Simulation summary

## HfRu2Si2 [I4/mmm]
r2SCAN results
lowest q = 0 optical phonon frequency ν_opt (minus sign if imaginary): 85.31 cm⁻¹

## SnSrS3 [C2/m, monoclinic]
AM05 results
heat of formation: -0.96 eV atom⁻¹

## Zn2PtY3 [P-3m1, trigonal]
r2SCAN results
ρλ along the c-axis: 19.06 10⁻¹⁶ Ω m²

## ZnHg2CdTe4 [P3m1, trigonal]
r2SCAN0 results
volume per atom: 33.1 Å³/atom

## AuNO3 [R-3c, rhombohedral]
MS0 results
calculated E_gap: 0.36 eV

## Al2Pt3La [P6/mmm, hexagonal]
PBEsol results
electronic DOS in a window of about ±0.4 eV centered on the Fermi energy: 0.430 states/eV per atom

## GeSi3 [R3m, rhombohedral], ε_biax = -1.6% in the (0001) plane
HSE06 results
calculated E_gap: 0.95 eV

## Li4NaNBr2 [R-3m, rhombohedral]
MACE-MPA-0 (machine-learned potential) results
volume per atom: 16.7 Å³/atom